Crystal	Space group	Case	Functional	Result
hexagonal InTi₃N₂	P6₃/mmc	V_{N}×	r²SCAN	change in total supercell magnetisation on introducing a vacancy 0.00 μ_B
Hf2MnSi2	P4/mbm	(310) surface	r²SCAN	E_surf 2.03 J m-2
orthorhombic RbGd₂CuS₄	Cmcm	-	r²SCAN	magnetic moment 0.00 Bohr magnetons per atom
rhombohedral Cr₃VO₆	R3	-	r2SCAN+U	average volume per atom 9.8 Å^3/atom